1. monoclinic Na2Co2C2O7 [Cc, monoclinic]: PBE+U net spin moment 0.00 μB/atom
2. cubic Mn3ZnN [Pm-3m, cubic]: SCAN (remark: not the ground state) net spin moment 2.03 μB/atom